When a surface O atom (bonded to 2 Si, and to Hf of the adsorbate; 1.5 Å below the adsorbate-free surface's top heavy atom; one of 2 alike) beside intact adsorbed HfBr4 on amorphous SiO<sub>2</sub> surface with Si-CH<sub>3</sub> species at an areal density of 4.1 nm⁻² (coverage = 0.69/nm2) is calculated with r²SCAN ΔSCF on r²SCAN+rVV10 geometries (remark: its lab check passed, but had no case like this; one small patch, and a learned potential made the glass), the O 1s binding energy (referenced to the vacuum level of the adsorbate-free surface, calibrated to one measured line) is 537.81 eV, the XPS chemical shift of O 1s from the substrate component is 0.47 eV, the O 1s core-level shift excluding final-state screening, relative to the same line of the substrate is 0.70 eV and the O 1s final-state shift vs. the substrate line is -0.23 eV.
We ran r²SCAN ΔSCF on r²SCAN+rVV10 geometries on an O atom (bonded to H and C, and to Zn of the surface; donating an H bond to O) of intact adsorbed MeOH on hydroxylated wurtzite ZnO(0001) (5.6 bridging OH/nm²) (coverage = 0.92/nm2) (remark: the slab has an unscreened polarization field; the slab's own field lowers the top's lines by roughly 0.2 eV against the substrate's; a bond of the surface opens) and found that its O 1s binding energy (referenced to the vacuum level of the adsorbate-free surface, calibrated to one measured line) is 536.01 eV, its XPS chemical shift of O 1s from the substrate component is 2.74 eV and its O 1s core-level shift excluding final-state screening, relative to the same line of the substrate is 1.24 eV.
When an O atom (in C4O4W; bonded to C; one of 3 alike) of reacted W(CO)6 (split into C4O4W (on Rh) and 2 × CO (on Rh)) on bare (111)-oriented rhodium surface (coverage = 1.01/nm2) is calculated with PBEsol ΔSCF on r²SCAN+rVV10 geometries (remark: its lab check passed, but had no case like this; other products may be lower; a charge-transfer final state, so the main line may lie higher), the O 1s core-level binding energy relative to E<sub>F</sub> (calibrated against one experimental peak) is 531.92 eV.
When an O atom (bonded to Mo, and to Zn of the surface) of intact adsorbed MoO2Cl2 on OH-terminated amorphous InGaZnO<sub>4</sub> (6.9 OH nm⁻²) (coverage = 0.86/nm2) is calculated with HSE06 ΔSCF on r²SCAN+rVV10 geometries (remark: its lab check passed, but had no case like this; one small patch, and a learned potential made the glass; the surface is metastable, as it has a lower form; partly dissociated, with a bond stretched by over 18%; at best metastable, as a reacted form is lower; a bond of the surface opens), the O 1s binding energy (referenced to the vacuum level of the adsorbate-free surface, calibrated to one measured line) is 535.95 eV and the XPS chemical shift of O 1s from the substrate component is 1.41 eV.